In2Rh8Ti5Hf (space group P2/m, monoclinic) was studied in PET-OMAD-S (machine-learned potential) (remark: doubtful: the cell and its end members may not have kept one structure), where its energy of mixing from Hf3Rh4In and Ti3Rh4In in the R-3m structure equals 4.076 meV/atom.